Calculated properties

With r2SCAN+U, we obtain for the point defect O_i in orthorhombic FeSbO4 in Cmmm a single-atom oxygen binding energy in the host of -2.42 eV, a ΔV_rel(O_i) of 7.5 Å³, a M_tot(host cell + one O atom) − M_tot(host cell) of 0.00 μ_B and a magnitude of the volume change on inserting one O atom of 7.45 Å³.

With r2SCAN, we obtain for Nd2SnTe in I41/amd an E_form of -1.36 eV per atom.

Calculations on the (102) surface of K2CuCl5 in Pnma with r2SCAN+rVV10 yield a surface energy per unit area of 0.24 J m-2.

With r2SCAN+U, we obtain for monoclinic KFePO4 in P21/c a site magnetic moment (max.) of 3.38 μ_B, a volume magnetization μ0M of 0.00 T and an energy advantage of parallel spin alignment over the best alternative arrangement of -7 meV per magnetic atom.

Calculations on interstitial Cl in In2Te in P-3m1 with r2SCAN+rVV10 yield a ΔV_rel(Cl_i) of 56.7 Å³ and a M_tot(host cell + one Cl atom) − M_tot(host cell) of 0.00 μ_B.

Calculations on tetragonal BaAg2Sb2 in P4/nmm with r2SCAN+rVV10 yield a shear modulus G of 21 GPa and an elastic modulus of 56 GPa.

With r2SCAN, we obtain for monoclinic Sc2Tc3Si4 in P21/c an atomic volume of 14.9 A^3/atom.

Calculations on orthorhombic Sr4Zr3O10 in Pbca with r2SCAN yield a net magnetic moment μ of 0.00 Bohr magnetons per atom.

Calculations on the (114) face of tetragonal ordered Mg0.5Hg0.25Cd0.0625Zn0.1875S in I-4m2 with r2SCAN yield a surface energy per unit area of 0.52 J m-2.

Calculations on the point defect Pd_i in tetragonal Ga4GeSb2Se in I-42m with the study of a defect (r2SCAN, against HSE06's band edges) yield a defect formation energy E_f (EF at midgap, most favorable chemical potentials) of 1.93 eV and an interstitial E_f at EF = Eg/2 (elemental chemical potential) of 0.60 eV.

With r2SCAN+rVV10, we obtain for triclinic NaPrF4 in P1 (remark: 4f moments left out) a net magnetic moment μ of 0.00 Bohr magnetons per atom.

With r2SCAN, we obtain for rhombohedral Sc3MgIr4 in R-3m a calculated density of 11.97 g/cm³, an energy above the convex hull of competing phases of -1 meV/atom, an atomization energy per atom of 6.25 eV per atom and an electronic DOS g(EF) of 0.36 per eV per atom.

With r2SCAN, we obtain for hexagonal Hf4PdC3 in P63/mmc an atomic volume of 14.1 A^3/atom.

Calculations on the neutral point defect V_Sn in hexagonal Pr5AgSn3 in P63/mcm with r2SCAN+rVV10 (remark: 4f moments left out) yield a vacancy-induced change in total magnetic moment of -0.27 μ_B.

Calculations on kesterite Ag2ZnSnTe4 with HSE06 yield a net magnetic moment μ of 0.00 Bohr magnetons per atom.

With r2SCAN, against HSE06's band edges, we obtain for the point defect Al_i in rhombohedral perovskite BiAlO3 a donor ionization energy ΔED from the conduction band edge of 0.26 eV, an acceptor level above the VBM of 3.88 eV and a trap depth of the deepest defect level, relative to the nearest band edge of 0.79 eV.

Calculations on a neutral Ga vacancy in RaPd6Ga4 in P-6m2 with r2SCAN yield a vacancy-induced change in total magnetic moment of 0.00 μ_B.

Calculations on monoclinic AlV3O9 in C2/c with r2SCAN yield a calculated density of 2.84 g/cm³, an energy above the convex hull of competing phases of 7 meV/atom and an atomization energy per atom of 5.97 eV per atom.

Calculations on monoclinic Ta2VC3 in C2/m with r2SCAN yield an elongation ratio of the Wulff shape of 1.03, a flatness of the Wulff polyhedron of 1, a weighted surface energy of the Wulff shape of 1.588 J m-2, an E_form (5 nm NP) of -0.460 eV per atom and a sphericity Ψ of the equilibrium particle shape of 0.81.

With RPBE, we obtain for the (103) surface of NbAs in I41md a H adsorption energy (RPBE) of -0.81 eV.

With r2SCAN, we obtain for rhombohedral Fe6CoSi in R3m an E_form of -0.17 eV per atom.

Calculations on cubic ordered GaAs0.75P0.25 in P-43m with r2SCAN yield a calculated density of 5.03 g/cm³, an energy above the convex hull of competing phases of 5 meV/atom and an atomization energy per atom of 3.39 eV per atom.

Calculations on interstitial Zn in Ta6S in P-1 with r2SCAN (remark: with one S atom pushed out of its site, with the framework broken) yield a single-atom zinc binding energy in the host of -1.69 eV.

Calculations on hexagonal CaNi3Ga2 in P6/mmm with r2SCAN yield an E_form of -0.45 eV per atom.

With r2SCAN+rVV10, we obtain for the (001) face of orthorhombic WNi3 in Pmmn (spin polarization neglected) a work function of 4.96 eV.

Calculations on the (01-13) face of trigonal CeCuAsH in P-3m1 with r2SCAN yield a surface energy per unit area of 0.99 J m-2.

With r2SCAN, we obtain for tetragonal SiS2 a splitting between the lowest and next conduction bands at the conduction band minimum of 1.25 eV, a minimum energy spacing between the highest and second-highest valence bands near the band edge of 0.19 eV, a minimum eigenvalue of the hole effective-mass tensor of 1.32 mₑ, a mh* along the heaviest direction of 1.43 mₑ, a depth of the highest opposite-spin valence state below the valence band maximum of 0.00 eV and an energy separation to the next band at the valence band maximum of 0.58 eV.

With r2SCAN, we obtain for the (310) face of filled skutterudite BaRu4Sb12 a work function of 4.20 eV.

Calculations on orthorhombic AlTa2O6 in Cmmm with r2SCAN yield an atomic volume of 10.7 A^3/atom.

With r2SCAN+rVV10, against HSE06's band edges, we obtain for the point defect Ge_Te in monoclinic Zn3TeSe2 in Cc a donor ionization energy ΔED from the conduction band edge of 1.93 eV, a defect luminescence band maximum of 0.35 eV and a classical carrier capture barrier ΔEb of 0.09 eV.

Calculations on the (211) face of cubic Mo6GaGe in Pm-3 with r2SCAN yield a work function of 4.23 eV.

Calculations on the (111) face of orthorhombic Ti2Si3 in Fmmm with r2SCAN yield a surface energy per unit area of 1.47 J m-2.